DFT results

compound  space group  system  functional  surface energy σ [J m-2]
ThRu2  Fd-3m  (331) surface  r2SCAN  1.76
(201)-oriented SrZrF6 surface  No. 67  -  r2SCAN  0.46